Simulation summary

[PBEsol+D3(BJ)] ordered HgSe0.25S0.75 (P-43m): V/N = 26 Å^3/atom
[DFT-PBEsol] ordered Hf0.5Ti0.5O2 (P21212): relative energy vs. the P4/nbm polymorph = 18.45 meV/atom
[DFT-PBE] AgAl (P-6m2): length of lattice vector a = 2.967 Å, length of lattice vector c = 4.439 Å, mass density = 6.619 g/cm^3, average nearest-neighbor distance = 2.804 Å
[PET-MAD-S 1.6 (machine-learned potential)] CSi5 (P3m1): formation energy = 0.3 eV per atom
[DFT-PBE] ZnNi2O4 (Fd-3m), +3.6% biaxial strain in the (111) plane, other dimensions held: density of states within about 0.4 eV of the Fermi energy = 0.516 states/eV per atom, maximum site-projected spin moment = 0.961 Bohr magnetons, direction-averaged in-plane stress σip (positive for tension) = 12.19 GPa
[SCAN] Fe2PtNi (P3m1): total magnetic moment per atom = 1.7 μB/atom
[DFT-PBEsol] ordered Sc0.5Al0.25In0.25N (C2) (remark: doubtful): electron band mass = 0.48 m_0
[DFT-PBEsol] ordered In0.75Ga0.25N (Pm), +2% biaxial strain in the (001) plane, other dimensions held: E_strain = 10.87 meV/atom, direction-averaged in-plane stress σip (positive for tension) = 6.013 GPa
[WC] spinel CdAl2O4 (Fd-3m): calculated band-gap energy = 2.6 eV
[PET-OMat-S (machine-learned potential)] As4AlGaN3P3 (P3m1) (remark: doubtful: it relaxed to a cell whose proportions differ from the given one's by over 8%): V/N = 21 Å^3/atom
[DFT-PBEsol] ordered Ba0.5Sr0.5RuO3 (Fm-3m): length of lattice vector a = 7.890 Å, mass density = 7.074 g/cm^3, average nearest-neighbor distance = 2.136 Å
[PBE+D3] CsRbBr2 (R-3m): G_VRH = 5.53 GPa, polycrystalline Young's modulus (Hill) = 14.06 GPa, c11 = 17.05 GPa, c12 = 5.58 GPa, c13 = 8.01 GPa
[PET-OMat-S (machine-learned potential)] PtPdSi2 (P21/m), -2% biaxial strain in the (010) plane: E_strain = 7.734 meV/atom, direction-averaged in-plane stress σip (positive for tension) = -4.095 GPa
[PBE+D3(BJ)] GeSi3C3Sn (P3m1), +1% uniaxial strain along [1-100]: density of states within about 0.2 eV of the Fermi energy = 0.143 states/eV per atom, E_strain = 0.605 meV/atom, uniaxial stress (tension positive) = 1.574 GPa
[r²SCAN+rVV10] ordered SnSSe0.75Te0.25 (Pm), on the lattice of W4S4Se3Te: density of states within about 0.4 eV of the Fermi energy = 0.411 states/eV per atom
[DFT-PBEsol] ordered Ge0.5Si0.5O2 (P-3m1): V/N = 19 Å^3/atom